| Compound | System | Functional | Remark | Result |
|---|---|---|---|---|
| amorphous indium gallium oxide with an atomic In:Ga ratio of 3:1 | O atom (bonded to 4 In; 2.63 Å from the defect) at an O vacancy holding one H (charge -1; as H on metal; the missing O was bonded to 3 In and 1 Ga; nearest metals In at 2.0 Å, Ga at 2.1 Å, In at 2.5 Å, In at 3.3 Å and In at 3.6 Å) | DFT (r2SCAN) | not checked against measurements; a learned potential made the glass; it may ionize in a larger cell; metals trap two of the electrons, and in HSE06 such forms are almost never as stable as charge +1; includes a lasting rearrangement of the glass; without the cell's charged background, about 0.2 eV higher per unit of positive charge; with the core hole its sign may differ | initial-state O 1s binding-energy shift (relative to its element's mean in the defect-free film) 0.49 eV; initial-state O 1s binding-energy shift (relative to the same atom without the defect) 0.45 eV |
| TiF$_2$(a) → TiF(a) + F(a) on Ti$_5$Si$_3$(0001)-Si/Ti | - | RPBE//rev-vdW-DF2 | this method puts whole depositions too far uphill; its magnetic state may differ from rev-vdW-DF2's; the program warned about an electronic state | reaction energy (each species adsorbed separately) -0.18 eV |